DFT results

We ran r²SCAN on MoNi2 (P6/mmm) and found that its average DOS within approximately ±0.4 eV of the Fermi level is 1.068 states/eV per atom.

When LaGe3 (R-3m) is calculated with HSE06, the average DOS within approximately ±0.4 eV of the Fermi level is 0.350 states/eV per atom.